LiCa4B3N6 (#229) by PBEsol → heat of formation -1.21 eV/atom
SrLaZnIn (#216) by WC → N(E) within ~0.2 eV of EF 0.688 states/eV per atom, average electron speed at the Fermi level 3.183 10⁵ m/s
NaScOsH6 (F-43m), on the lattice of NaLaOsH6 by r2SCAN (remark: without LO-TO splitting) → maximum zone-center phonon frequency (no LO-TO splitting) 1949 cm-1
LuLiO2 (#194) by r2SCAN+D3(BJ) → lowest zone-center optical phonon frequency (negative if imaginary) -35.62 cm-1, ε∞ (isotropic average) 3.308, isotropically averaged refractive index n(λ → ∞) 1.819, double refraction (ne − no) -0.237
Sc2Te2Se (#9) by GW (G0W0 from HSE06) → computed minimum direct band gap 1.752 eV
BaBi2Te4 (#166) by r2SCAN+rVV10 → computed minimum direct band gap 0.783 eV
SrHfV2O8 (#12), +0.75% axial strain in the [001] direction by r2SCAN → lattice parameter a 8.717 angstrom, cell length b 5.720 angstrom, c-axis length 7.399 angstrom, ρ_calc 4.466 g/cc, mean distance to the closest neighbouring atom 1.801 angstrom, smallest first-neighbour distance of oxygen 1.646 angstrom
Ti2MoAlN2 (#44), at a pressure of 8 GPa by r2SCAN (remark: without LO-TO splitting) → maximum zone-center phonon frequency (no LO-TO splitting) 701 cm-1
scheelite-type LaAsO4, at a pressure of 1.5 GPa by PBEsol+SOC → computed bandgap energy 4.24 eV
Mg5ZnO6 (#123), at a pressure of 6 GPa by rigid-ion Morse (force field) → atomic volume 9.1 Å³ per atom
Sc3GaO (#47) by vdW-DF3-opt2 → atomic volume 16.5 Å³ per atom
Ca4Au4As3P (#8) by MN12-SX → computed bandgap energy 0.00 eV